Computed values

We ran GGA-PBEsol on Te incorporated on the P sublattice (site 3 of 4) in In₂PAs in P3m1, trigonal (1 in 12) (remark: doubtful) and found that its substitution energy is 0.53 eV.
When In₃Al₂PAs₄ in Imm2, orthorhombic is calculated with SevenNet-0 (machine-learned potential), the formation energy is -0.34 eV per atom.
We ran N12 on the neutral O interstitial in Mg₂ZnIn₈ in P4/mmm, tetragonal (33-atom cell, from the pure elements) (remark: doubtful: it includes the strain energy of another functional's geometry) and found that its formation energy is -2.42 eV.
We ran HSE06 hybrid DFT on KRbU₂O₆ in Fm3̄m, cubic and found that its largest spin moment on one atom is 1.069 μB and its energy of mixing from RbUO3 and KUO3 in the Pm-3m structure is 0.534 meV/atom.
When a neutral Co-site vacancy in Co₃Si in Pm3̄m, cubic (32-atom cell) is calculated with r2SCAN meta-GGA, the density of states within about 0.4 eV of the Fermi level is 0.783 states/eV per atom, the spin polarisation near the Fermi level is -44.81 %, the net spin moment of the cell is 33.97 μB and the largest spin moment on one atom is 1.643 μB.
We ran HISS on a neutral Ni vacancy (10-fold site) in YCo4Ni8 in C2/m (26-atom cell) and found that its density of states within about 0.4 eV of the Fermi level is 0.257 states/eV per atom, its spin polarisation near the Fermi level is -11.61 %, its net spin moment of the cell is 25.16 μB and its largest spin moment on one atom is 2.126 μB.
When the BaPt₂Ga₂(100) surface in P4/nmm, tetragonal (4.4 Å film) is calculated with DFT-LDA (remark: doubtful: it includes the strain energy of another functional's geometry), the surface energy is 1.08 J/m².
When Ba₂SrCaSeS₃ in Pm, monoclinic is calculated with GGA-PBEsol, the hole mass (harmonic mean over directions) is 0.528 m_e, the shear modulus (Hill average) is 28.88 GPa, the Young's modulus (Hill average) is 72.38 GPa, the highest zone-centre vibration of the computed cell is 236.2 cm⁻¹, the energy of mixing from Ba2SrCaSe4 and Ba2SrCaS4 in the P2/m structure is 3.258 meV/atom and the Poisson's ratio (Hill average) is 0.253.